First-principles data

HSE06-D3(BJ)//r2SCAN+rVV10 run on H-terminated Si0.5Ge0.5(001)-(2×1), pseudomorphically strained to Si (−2.0%), reaction H(g) + H* → H2(g) (abstraction by a radical) at a surface Si atom, cell cross-section 2.36 nm² parallel to the surface (remark: not checked against measurements; one random arrangement of the alloy) finished: E(separated products) − E(separated reactants) = -1.07 eV, E_rxn with the gaseous product still adsorbed, relative to the separated reactants = -1.12 eV, ΔE_des of the gaseous product = 0.05 eV
LAK on r2SCAN geometries run on InAs (F-43m) with Sn on 3.7% of the In sites (6.6×10²⁰ cm⁻³), periodic array of neutral dopants, at the undoped r2SCAN+rVV10 lattice, no spin-orbit coupling (remark: the same calculation in HSE06 missed its lab check) finished: computed doping-induced band gap change between the host-like band edges = -0.086 eV
DFT (r2SCAN) run on amorphous In-Ga-Zn oxide (In:Ga:Zn = 1:1:2), Zn atom (bonded to 4 O; 3.91 Å from the defect) at an O vacancy holding two H (charge 0; as two H on metals; the missing O was bonded to 2 In and 2 Zn; nearest metals Zn at 2.1 Å, Zn at 2.2 Å, In at 2.2 Å, In at 2.5 Å and Zn at 3.5 Å) (remark: not checked against measurements; a learned potential made the glass; with the core hole its sign may differ) finished: initial-state zinc 1s core-electron binding energy minus its mean value in the film without defects = -0.12 eV, initial-state Zn 1s core-level binding energy shift relative to the same atom in the defect-free structure = 0.12 eV
r2SCAN+rVV10 run on free-standing rs-GaN(110) (bulk space group Fm-3m, thickness of 12 cation layers), adsorbate-free (remark: not checked against measurements) finished: energy of the crystal that it was cut from relative to the bulk wurtzite (P63mc) phase = 867.8 meV per cation
CCSD(T)//PBE0-D3(BJ) run on gas-phase reaction SnCl3(OMe) → SnCl2(OMe) + Cl finished: enthalpy of bond dissociation at 298 K = 350.7 kJ mol⁻¹
ωB97M-V/SMD//B3LYP-D4 with no outer waters run on TaO(OH)3(H2O)2 + C4H6O5 = Ta(C4H4O5)(OH)3(H2O) + 2 H2O (aqueous), ligand, in any protonation state: L-malate (remark: not checked against measurements, and ωB97M-V/SMD's mean absolute error on binding constants is 8.1 log units) finished: base-10 logarithm of the equilibrium constant at 25 °C = 10.8, standard reaction free energy ΔG° at 25 °C = -61.8 kJ mol⁻¹
PBEsol on HSE06 geometries run on HfZrO4 (Pc), interstitial N, polar orthorhombic phase, Hf and Zr in alternate (001) planes, charge 0, spin 1/2, about C1 symmetry, nucleus: O with 1 N at 1.34 Å, 2 Zr at 2.10 to 2.16 Å and 1 Hf at 2.74 Å, 1.34 Å from the atom with the most spin finished: ¹⁷O A_iso = -8.23 MHz, electron–nuclear dipolar coupling constant T for ¹⁷O (A∥ = A_iso + 2T) = -33.5 MHz, ¹⁷O quadrupolar coupling constant CQ = -8.94 MHz, integrated spin magnetization in the atom's Voronoi volume = 0.196 electrons
r2SCAN+rVV10 run on a Ga dangling bond (backed by three N) near the interface of Si3N4 on the polar faces of Al0.25Ga0.75N, 0.6 Å into the Al0.25Ga0.75N from interface 1, the metal face, (0001), of Al0.25Ga0.75N against Si3N4, total charge 0, reaction: Ga• + H2O → Ga-OH + H (remark: one path at one site in one model; the bonds that change differ from those named; a higher saddle may be missing; the products have a lower arrangement; not checked against measurements) finished: Ea,rev = 0.82 eV
hybrid DFT (HSE06) run on h-BN (P63/mmc), vacancy–H complex (V_{B}–H_{i}), at the experimental lattice constant, q = 0, point group Cs finished: d(H–N) at the defect = 1.015 angstrom, H...N separation between the hydrogen of the defect and the closest acceptor it points towards = 1.955 angstrom
optB88-vdW//rev-vdW-DF2 run on bond cleavage in cyclo[C(CC)CHCHC(CO)CHCH]* yielding cyclo[C(CC)CHCHCCHCH]* and CO* on the Ru(10-11) slab (remark: not checked against measurements) finished: energy of reaction with all species adsorbed separately = 0.07 eV
ωB97M-V//ωB97X-D3(BJ) run on gas-phase ion-pair formation e⁻ + ZnH(hmds) → ZnH⁻ + hmds⁺ (rearranged) + e⁻, hmds: bis(trimethylsilyl)amido (remark: not checked against measurements) finished: 0 K thermochemical limit for the reaction = 8.77 eV
RPBE//rev-vdW-DF2 run on CH3CCH2 adsorbed on the W(110) surface (remark: the same calculation in rev-vdW-DF2 missed its lab check) finished: reaction energy of formation from gaseous CH4 and gaseous H2 = 2.25 eV
r2SCAN-D4/SMD//B3LYP-D4 run on the aqueous reaction H2O2 + Ge(OH)3(NH2) → NH3 + Ge(OH)3(OOH), undissociated molecules at 1 mol/L in pure water, no explicit solvent (remark: checked against only a few measurements) finished: Gibbs free energy of reaction at 25 °C = -7.9 kJ mol⁻¹
RPBE//rev-vdW-DF2 run on the reaction MoCl5* + Si* → MoCl4* + SiCl* on Si-terminated tetragonal MoSi2(112) (remark: the surface itself rearranges; a lower path, on which other bonds change too, may exist; further bonds break past the saddle) finished: barrier height from the separately adsorbed reactants = 0.73 eV
DFT (r2SCAN) run on a-InGaZnO4 (cooling rate 3 K/ps), O atom (bonded to 2 In, 1 Ga and 1 Zn; 2.78 Å from the defect) at an O vacancy holding one H (charge +1; as H on metal; the missing O was bonded to 3 In and 1 Zn; nearest metals In at 2.1 Å, In at 2.1 Å, In at 2.5 Å, Zn at 2.7 Å and Ga at 3.1 Å) (remark: not checked against measurements; a learned potential made the glass; without the cell's charged background, about 0.2 eV higher per unit of positive charge; with the core hole its sign may differ) finished: initial-state oxygen 1s core-electron binding energy minus its mean value in the film without defects = -0.26 eV, initial-state O 1s core-level binding energy shift relative to the same atom in the defect-free structure = 0.08 eV
r2SCAN with semicore states run on a-In–Ga–Zn–O with cation ratio In:Ga:Zn = 1:3:2, O atom (bonded to 3 Ga and 1 Zn at 1.88 to 2.22 Å), quenched structure 2, no defects (remark: such values missed their lab check; a learned potential made the glass) finished: ¹⁷O QCC (C_Q) = -2.97 MHz
PBE0-D3(BJ)//ωB97X-D3(BJ) run on gas-phase ion-pair formation e⁻ + MeOCH2CH2OMe → CH2OMe⁺ + CH2OMe⁻ (rearranged) + e⁻, parent molecule: 1,2-dimethoxyethane (remark: not checked against measurements) finished: 0 K thermochemical limit for the reaction = 8.72 eV
ωB97M-V/C-PCM//B3LYP-D4 with no outer waters and a literature proton hydration energy run on the aqueous equilibrium [MoO2(OH)(H2O)3]⁺ ⇌ [MoO2(OH)2(H2O)] + H2O + H⁺ (remark: the same calculation in ωB97M-V/SMD missed its lab check) finished: acid dissociation constant (pKa) at 25 °C = -9.9
CCSD(T)//ωB97X-D3(BJ) run on gaseous AlMe2(vinyl), name: dimethyl(vinyl)aluminium (remark: not checked against measurements; the ion is at best metastable) finished: adiabatic electron affinity = 0.07 eV, anion vertical detachment energy = 0.73 eV
a collision-limit estimate on CCSD(T)//PBE0-D3(BJ) run on the gas-phase reaction Sb(OSiMe3)3 → Sb(OSiMe3)2 + OSiMe3 (remark: not checked against measurements) finished: upper-bound log10 k(p→∞) at 200 °C, with k in s⁻¹ = -24.1, upper-bound log10 k(p→∞) at 300 °C, with k in s⁻¹ = -16.2, upper-bound log10 k(p→∞) at 400 °C, with k in s⁻¹ = -10.7
PBEsol on rescaled r2SCAN geometries run on NiAl (Pm-3m), suspended (111)-oriented film, 0.74 nm in thickness,, thickness 9 atomic layers, two Al-terminated surfaces, plus an ordered top-side O adlayer, areal density 7.1 at./nm², T = 300 K, I ∥ [10-1] (remark: not checked against measurements) finished: width-normalized ballistic conductance at ΔEF = -0.2 eV = 5.57 G₀/nm, width-normalized ballistic conductance at ΔEF = -0.1 eV = 4.72 G₀/nm, width-normalized ballistic conductance at ΔEF = +0.1 eV = 6.50 G₀/nm, width-normalized ballistic conductance at ΔEF = +0.2 eV = 6.49 G₀/nm
hybrid DFT (HSE06) run on barium-doped ZrO2 in the polar Pca2_1 phase, Ba on 6.25% of cation sites with compensating V_O on 3.12% of O sites, cell and ions relaxed to zero stress, single Zr30Ba2O62 SQS cell (remark: not checked against measurements) finished: ⟨ε∞⟩ = 4.61
ωB97M-V//ωB97X-D3(BJ) run on gas-phase DEA reaction e⁻ + SiH → Si⁻ + H (remark: not checked against measurements) finished: 0 K thermochemical limit for the reaction = 1.82 eV
r2SCAN+rVV10 run on wurtzite AlN with 12.5% Be on the cation sublattice compensated by V_N on 4.17% of N sites, cell and ions relaxed to zero stress, single Al42Be6N46 SQS cell finished: ρ = 3.104 g/cm^3, effective polar phonon frequency for E ⊥ c = 678 cm-1, effective polar optical phonon frequency parallel to the c axis = 608 cm-1
PBEsol + Boltzmann transport with a constant mean free path run on HfGa (Pbcm), crystal structure from r²SCAN, lattice constants ordered c < b < a (remark: the same calculation in r2SCAN missed its lab check; so anisotropic that a polycrystal's value can lie far from the mean) finished: ordinary RH (B ∥ a, B → 0, 295 K) = -5.11 ×10⁻¹⁰ m³/C, initial slope dρ_H/dB of the ordinary Hall resistivity for B ∥ b at 295 K (negative if electron-like) = -1.18 ×10⁻¹⁰ m³/C, RH (ordinary, B → 0, B ∥ c, T = 295 K, negative if electron-like) = -10.1 ×10⁻¹⁰ m³/C, ordinary Hall effect (OHE) coefficient averaged over orientations at 295 K (weak field, negative for electrons) = -5.45 ×10⁻¹⁰ m³/C
LAK on r2SCAN geometries run on a-In–Ga–Zn–O with cation ratio In:Ga:Zn = 1:1:4, Ga atom (bonded to 4 O; 3.26 Å from the defect) at interstitial H (charge -1; as a hydroxyl; nearest metals Zn at 2.4 Å, Zn at 2.5 Å, Ga at 2.5 Å, Ga at 2.8 Å and In at 3.2 Å) (remark: such values missed their lab check; a learned potential made the glass; it may ionize in a larger cell; metals trap two of the electrons, and in HSE06 such forms are almost never as stable as charge +1; includes a lasting rearrangement of the glass) finished: C_Q (e²qQ/h) of ⁷¹Ga = -9.4 MHz
PBE0-D3(BJ)/SMD//B3LYP-D4 run on H3O⁺-assisted cleavage of the Si–N bond of Si(OH)F2-NHSiH3 (a Si3N4 model cluster) by HF in water, 1 M pre-complexed etchant, +3 explicit H2O, associative route (remark: this method missed its lab check; the change with temperature is unreliable; ωB97M-V's Si-N barriers are far below those from measured etch rates) finished: log10 of the pseudo-first-order Eyring rate constant per bond in s⁻¹ at 80 °C and 1 mol/L preassociated etchant = 3.5
r2SCAN-D4//ωB97X-D3(BJ) run on dissociative attachment process e + ScCl2(SH) → Cl⁻ + ScCl(SH) in the gas phase (remark: not checked against measurements) finished: 0 K thermochemical limit for the reaction = 1.71 eV
r2SCAN ΔSCF on HSE06 geometries run on Si4O5N2 layer on the (001) surface of silicon, Si atom (bonded to 2 N at 1.75 to 1.78 Å and 2 Si at 2.32 to 2.33 Å; 1.2 Å into the Si from the interface) in a stack (remark: atoms' shifts narrowly missed their lab check; one small model of the interface; the frozen core made Si's shifts 12% too large in test molecules) finished: Si 2p core-electron binding energy shift (ΔCEBE), with the average inside the silicon set to zero = 1.30 eV
DFT (r2SCAN) run on amorphous In-Ga-Zn oxide (In:Ga:Zn = 2:2:1), O atom (bonded to 2 In and 1 Zn; 2.12 Å from the defect) at interstitial H (charge +1; as a hydroxyl; nearest metals Ga at 2.5 Å, Zn at 2.6 Å, In at 2.8 Å, In at 2.8 Å and In at 3.0 Å) (remark: not checked against measurements; a learned potential made the glass; without the cell's charged background, about 0.2 eV higher per unit of positive charge; with the core hole its sign may differ) finished: initial-state oxygen 1s core-electron binding energy minus its mean value in the film without defects = 0.09 eV, initial-state O 1s core-level binding energy shift relative to the same atom in the defect-free structure = 0.20 eV
one-shot HSE06 on r2SCAN+rVV10 orbitals and geometries run on a free-standing (100) film of 8 cation layers cut from α-PbO2-type (Pbcn) SnO2, indexed on a 4.7 × 5.7 × 5.2 Å cell, bare (remark: not checked against measurements) finished: surface energy γ (mean of both faces) = 1.80 J m⁻², energy above the bulk P42/mnm rutile phase = 479.9 meV per cation, E_rel of the parent bulk (ref. bulk rutile, P42/mnm) = 59.5 meV per cation
r2SCAN on r2SCAN+rVV10 geometries run on borophosphosilicate glass with three B and two P to 14 Si (modelled as Si28B6P4O75), reaction B-O + H2 → B-H + H-O of one molecule with one B-O bond, mean over 3 typical bonds (remark: the same calculation in r2SCAN+rVV10 missed its lab check on reaction energies; the glass is a bond-switching model; at some sites the attacked bond doesn't fully break) finished: reaction energy relative to the gas-phase molecule and the pristine glass (negative = exothermic) = 0.95 eV